- CdHgS2 in P3m1: hybrid DFT (HSE06) calculated maximum gap around the Fermi energy 1.131 eV, calculated electronic gap between occupied and empty levels 1.131 eV
- AlB3N2P2 in Cm, sheet, 2 layers: HSE12 calculated bandgap energy 2.83 eV